Calculated properties

umangite (Cu3Se2) by r²SCAN -> B0 83 GPa